Computed values

At the r2SCAN+rVV10 level, tetragonal (P42/nmc) HfO2 with Ce on 6.25% of the cation sites (clamped to the polar phase's (111) plane at 0% biaxial strain, in its own lowest orientation, one quasi-random Hf30Ce2O64 cell) shows an average Bader charge of Ce of 2.42 e, an average Bader charge of Hf of 2.74 e and an average Bader charge of O of -1.36 e.